Simulation summary

Formula & Case & Method & Remark & min. d(H–Cu), adsorbate H to surface Cu [angstrom] & Largest Ge-H bond length change upon adsorption [angstrom] \\
\hline
GeH$_{4}$ on an otherwise clean Cu(111) surface & not dissociated, surface concentration 1.14E14 cm-2 & r2SCAN+rVV10 & at best metastable, as a reacted form is lower in r2SCAN+rVV10 & 1.78 & 0.064 \\